wurtzite BeO (space group P63mc), C on O's site, with the pure elements as reservoirs by r2SCAN with HSE06 band edges (remark: not checked against measurements) => formation energy (E_F = E_g/2) 10.37 eV, most stable charge state with the Fermi level at midgap -1 e
SiCl2F2 adsorbed on Si-terminated t-WSi2(112) by rev-vdW-DF2 (remark: this method missed its lab check on binding energies) => G_ads (harmonic), 10 Pa, 200 °C 0.87 eV, G_ads (harmonic), 10 Pa, 300 °C 1.11 eV, G_ads (harmonic), 10 Pa, 400 °C 1.34 eV
the reaction MoO2(NH3)* → MoO2* + NH3* on Mo/N-terminated β-Mo2N(001) by harmonic transition-state theory on optB88-vdW//rev-vdW-DF2 (remark: the same calculation in rev-vdW-DF2 missed its lab check on barriers; the program warned about an electronic state) => log₁₀(k_−1/s⁻¹), reverse step, per site with θ = 1 for each reacting adsorbate, T = 300 °C 6.4
H_O (one H on an O site) in amorphous In-Ga-Zn oxide with In:Ga:Zn = 1:4:1, E_F at the conduction band edge, referenced to half the total energies of O2 and H2 by DD-PBE0 (remark: a learned potential made the glass; not checked against measurements) => standard deviation of the site-dependent formation energy for the charge state q = +1 0.37 eV
bare Ru(0001), reaction RuO4 → RuO4* (between the inhibitors) at a full inhibitor layer of butanal (bound by butanal → C4H7O* + ½ H2; 3.8 per nm²), 1.57 nm² cell, gas at 10 Pa by transition-state theory on rev-vdW-DF2//r2SCAN+rVV10 (remark: not checked against measurements; from a constrained structure, not a true saddle; the adsorbed precursor is ionized, so this holds only at about one per cell; the inhibitors move aside, over an unknown barrier; the top may be a constrained point on the way into the layer; with estimated vibrations) => common logarithm of the forward reaction rate coefficient (per second, from the adsorbed state) at 250 °C 5.3
SiFN(CH3)2 on the silicon-terminated PtSi(011) surface, Miller index referred to axes b < a < c by optB88-vdW//rev-vdW-DF2 (remark: the same calculation in rev-vdW-DF2 missed its lab check) => formation energy w.r.t. CH4(g), NH3(g), SiH4(g), HF(g) and H2(g) -1.11 eV
NO/NiSi(111), Ni/Si-terminated surface, periodic surface cell of 1.16 square nanometres by optB88-vdW//rev-vdW-DF2 (remark: not checked against measurements; the surface itself rearranges; at best metastable in rev-vdW-DF2; the program warned about an electronic state) => mean energy of adsorption per adsorbed species at 13.0 nm⁻² (more negative = stronger binding, zero = unbound) -1.45 eV
the reaction Zn(C2H5)F* → ZnF* + C2H5* on W(110) by r2SCAN+rVV10//rev-vdW-DF2 (remark: the same calculation in rev-vdW-DF2 missed its lab check; an adsorbate has partly split; no saddle, as the path falls straight to the products; further bonds break past the saddle; the top lies below the separated reactants or products) => energy barrier of the proposed pathway from the adsorbed reactant -0.08 eV
a 3-layer stack of H-MoTe2 in AbA BcB CaC stacking, sites lettered from the bottom, anions in capitals by HSE06 on r2SCAN+rVV10 geometries (remark: not checked against measurements) => absolute K-point VBM position (referenced to the vacuum above) -5.206 eV, VBM weight on layer 1 from the bottom 0.00 %, VBM weight on layer 2 from the bottom 1 %, VBM weight on layer 3 from the bottom 99 %, conduction band minimum at 0.60 of the way along Γ–K relative to the top vacuum level -3.803 eV, layer-projected weight of the conduction band minimum (CBM) on layer 1 from the bottom 38 %
clean Si(001)-(2×1) with one Sb atom in the nearest equivalent top-layer site not bonded to the reaction site, reaction SiH2Cl2(g) → SiHCl2* + H* (dissociative adsorption) at the two atoms of one dimer (bare Si and bare Si), 2.36 nm² simulation cell by r2SCAN+rVV10 (remark: not checked against measurements) => reactant adsorption energy (negative if bound) -0.43 eV, product energy referenced to the separated reactants -2.45 eV, energy of the product at the best site found, relative to the separated reactants -2.53 eV
amorphous HfO2 surface bearing 6.7 OH groups per nm², reaction [C4H11O3P]* + Ru(tmm)(CO)3 → [C4H11O3P]Ru(tmm)(CO)2* + CO (Ru(tmm)(CO)3 = tricarbonyl(trimethylenemethane)ruthenium) at a full inhibitor layer of butylphosphonic acid (bound by BuPO3H2 + OH* → PC4H10O3* + H2O; 3.3 per nm²), cell footprint 1.19 nm², gas pressure set to 10 Pa by transition-state theory on ωB97M-V//r2SCAN+rVV10 (remark: not checked against measurements; one patch of a glass that a learned potential made; with estimated vibrations) => activation energy of the reaction from the adsorbed state, from the local Arrhenius slope at 250 °C 2.16 eV, common logarithm of the forward reaction rate coefficient (per second, from the adsorbed state) at 250 °C -7.6, log10(k_−1/s⁻¹) for the reverse step at 250 °C 7.8, E_a for desorption of the gaseous product (Arrhenius, 250 °C) 0.11 eV, log10 of the rate coefficient for desorption of the gaseous product in s⁻¹ at 250 °C 12.8, log10 of the reaction probability per surface collision at 250 °C -20.1
amorphous Al2O3 with 7.2 F per nm², ligand transfer F* + TiCl4 → Cl* + TiFCl3, which hands Cl to a top Al atom (originally bonded to 2 O and 2 F), 1.11 nm² cell by HSE06-D3(BJ)//r2SCAN+rVV10 (remark: r2SCAN+rVV10 missed its lab check on barriers; a higher saddle may lie on the way; a lower path may exist; much of the barrier may be the way back from a partly reacted state; one patch of a glass that a learned potential made; the surface is metastable, as it has a lower form) => reaction barrier with respect to the adsorbed reactant 0.65 eV, saddle-point energy relative to the separated reactants -0.26 eV, backward barrier from the adsorbed product state 0.77 eV, E_a,overall (largest rise from any state to a later one, incl. desorption) 1.01 eV
Cl adatom on clean Co(0001), adsorbate loading of 1.19 per nm² by r2SCAN+rVV10 (remark: this method missed its lab check) => adsorption energy (negative if bound) -4.00 eV, binding energy relative to ½ Cl2 (negative = more stable than ½ Cl2) -2.69 eV
gas-phase reaction Si(CH3)3(N(CH3)2) → SiH(CH3)3 + CH3NCH2 by PBE0-D3(BJ) => magnitude of the imaginary vibrational wavenumber at the saddle point 652 cm⁻¹, C-H bond length in the transition state (breaking bond) 1.446 Å, Si-N bond length in the transition state (breaking bond) 2.251 Å, Si-H bond length in the transition state (forming bond) 1.656 Å
gas-phase ion-pair formation e⁻ + Al(nPr)Cl2 → Al(nPr)Cl⁺ + Cl⁻ + e⁻ by PBE0-D3(BJ)//ωB97X-D3(BJ) (remark: not checked against measurements) => 0 K thermochemical threshold energy 8.04 eV
the gas-phase ion-pair formation e⁻ + PdF3 → PdF2⁺ + F⁻ + e⁻ by B2GP-PLYP-D3(BJ)//ωB97X-D3(BJ) (remark: not checked against measurements; a ground state's spin is unsure) => 0 K thermochemical threshold energy 9.92 eV
amorphous InGaZnO4 (a-InGaZnO4), In atom (with a share of the trapped electrons; neighbours O at 2.13, 2.16, 2.26, 2.34 and 2.47 Å; nearest metal In at 2.96 Å; 3.86 Å from the defect) at an O vacancy holding one H (charge -1; as H on metal; the missing O was bonded to 3 In; nearest metals In at 1.9 Å, In at 2.0 Å, In at 2.2 Å, Zn at 3.0 Å and In at 3.1 Å) by HSE06 ΔSCF on r2SCAN geometries (remark: not checked against measurements; a learned potential made the glass; it may ionize in a larger cell; metals trap two of the electrons, and in HSE06 such forms are almost never as stable as charge +1; without the cell's charged background, about 0.2 eV higher per unit of positive charge) => In 3d core-level shift (CLS) from the mean In binding energy in the pristine film -0.14 eV
gaseous Te(SiH3)Cl, name: chloro(silyl)tellurium by ωB97X-D3(BJ) => Te-Si internuclear distance 2.471 Å, Te-Cl internuclear distance 2.337 Å, Cl–Te–Si valence angle 92 deg
a free-standing (0001) film of 3 cation layers cut from wurtzite (P63mc) ZnO, 2×2 cell, with 2 × (OH⁻ added on the positive face and H⁺ added on the negative face) per 36 Å² cell by HSE06 on r2SCAN+rVV10 geometries (remark: not checked against measurements; sensitive to the arrangement of H) => vacuum-level shift on going from the negatively to the positively polarised face -0.94 eV
SiH3Cl on Mo(110) by r2SCAN+rVV10//rev-vdW-DF2 (remark: the same calculation in rev-vdW-DF2 missed its lab check on binding energies; some starts fell apart, so it may be short-lived) => G_ads (harmonic), 10 Pa, 200 °C -1.69 eV, G_ads (harmonic), 10 Pa, 300 °C -1.44 eV, G_ads (harmonic), 10 Pa, 400 °C -1.20 eV
O_N in the TiN(001)/a-SiO2/TiN(001) stack with 1.7 excess O per nm², at interface 1, in the electrode monolayer next to the oxide, with 5 Ti–defect bonds, 8.6×10¹³ cm⁻² by r2SCAN (remark: one site in one model) => distance from the O atom to its nearest bonded neighbour, Ti 2.12 Å, net atomic charge of O from Bader analysis -1.40 e
interstitial Al in amorphous CaMgSi2O6, in charge state +3, E_F = (E_VBM + E_CBM)/2, averaged over the most favourable site per cell by HSE06 on r2SCAN geometries (remark: not checked against measurements; a learned potential made the glass) => solution energy relative to a free Al atom -6.38 eV
HfN (hafnium nitride) (space group #225), vacancy-mediated Mn diffusion, replacing nitrogen, paired with a vacancy on the N sublattice, rich limits from elemental solids or vacancy formation energy falling to zero, secondary compounds ignored by PBEsol on r2SCAN geometries (remark: the same calculation in r2SCAN missed its lab check; diffusion in real samples may be far faster) => activation energy for diffusion including vacancy formation in the hafnium-rich limit 2.32 eV, activation energy for diffusion including vacancy formation in the nitrogen-rich limit 4.22 eV
Cu_S point defect in suspended monolayer 2H-WS2 by HSE06 (remark: such sites, shapes and spins missed their lab check) => overall spin moment when the charge is +1 0.0 μ_B, nearest-neighbour Cu–W distance in charge state +1 2.66 Å, Bader charge of Cu for the defect in charge state +1 0.16 e, overall spin moment when the charge is 0 1 μ_B, nearest-neighbour Cu–W distance in charge state 0 2.63 Å, Bader charge of Cu for the defect in charge state 0 0.13 e
gas-phase ion-pair formation e⁻ + GaMe2(OtBu) → GaMe2⁺ + OtBu⁻ + e⁻ by PBE0-D3(BJ)//ωB97X-D3(BJ) (remark: not checked against measurements) => 0 K thermochemical threshold energy 8.18 eV
amorphous 1:1:2 indium-gallium-zinc oxide, In atom (neighbours O at 2.12, 2.13, 2.15 and 2.28 Å; nearest metal Zn at 3.02 Å; 3.48 Å from the defect) with the most spin in its sphere at an O vacancy holding one H (charge 0; as H on metal; the missing O was bonded to 1 In, 1 Ga and 2 Zn; nearest metals Zn at 1.9 Å, Ga at 2.0 Å, In at 2.1 Å, Zn at 2.3 Å and Zn at 3.4 Å) by HSE06 on r2SCAN geometries (remark: not checked against measurements; a learned potential made the glass; it may ionize in a larger cell; this method's Ga and In couplings were 30 to 70% too small in two measured radicals; the isotropic part lacks core polarization; this form is never the stable one in HSE06) => isotropic ¹¹⁵In HFCC 2592 MHz, ¹¹⁵In hyperfine coupling tensor principal component (smallest in magnitude) 2530 MHz, A_mid(¹¹⁵In) (hyperfine principal value of intermediate magnitude) 2534 MHz, strongest principal hyperfine coupling to the indium-115 nucleus 2712 MHz
ZrRhGa (space group P-62m), r2SCAN structure by r2SCAN + spin-orbit coupling => (ρ₀λ)_a, constant mean free path 27.3 ×10⁻¹⁶ Ω m², ρ₀λ product along c (constant mean free path approximation) 10.9 ×10⁻¹⁶ Ω m², ρλ (constant λ, from direction-averaged σ) 18.2 ×10⁻¹⁶ Ω m²
gaseous Ti(C5Me5)(OMe), name: methoxo(pentamethylcyclopentadienyl)titanium by ωB97M-V//ωB97X-D3(BJ) => Ti 3d contribution to the orbital from which the electron is removed in vertical ionisation 60 %, Ti 4s contribution to the orbital from which the electron is removed in vertical ionisation 34 %, RMS radius of the orbital vacated by vertical ionization 1.6 Å
hydrogen interstitial (H_i) in amorphous Ga-Zn oxide with Ga:Zn = 5:1, 174-atom cell, configuration 1 by HISS + transition-state theory with r2SCAN prefactors (remark: a learned potential made the glass; the activation energy is too high, to judge by measurements) => diffusion activation energy of the defect (charge state +1, 100–400 °C) 1.56 eV, log10 of the pre-exponential factor of the diffusion coefficient in cm²/s, q = +1, from 100 to 400 °C -1.0
Si3H8 adsorbed on Ru/Si-terminated CsCl-type RuSi(110) precovered with 1.2 dmbd per nm², 1.7 nm² cell, dmbd: 2,3-dimethylbutadiene by optB88-vdW//rev-vdW-DF2 (remark: the same calculation in rev-vdW-DF2 missed its lab check on clean surfaces; an adsorbate has partly split; it may split as it lands) => adsorption energy E_ads (negative = bound) -3.29 eV
TiTaN2 (space group I41/amd), interstitial Li, an ordered alloy by optB86b-vdW on r2SCAN geometries (remark: not checked against measurements) => impurity formation energy of Li with μ_Li = E_bulk(Li) 3.86 eV
single Rh atom on freestanding pristine monolayer 1H-MoTe2 by r2SCAN+rVV10 (remark: this method missed its lab check) => E_bind at the most favourable binding site, free-atom reference, positive when bound 4.06 eV, saddle-point energy for passing through, measured from the free-atom limit -2.25 eV, energy at the most stable site relative to bulk Rh 1.73 eV, formation energy of the pass-through transition state, referenced to bulk Rh 3.54 eV